Lu2F3Cl3 [P-6m2]; PBEsol; electron effective mass m*: 0.99 m_0
Ba4CaO5 [I4/mmm]; PBE; electron effective mass m*: 0.52 m_0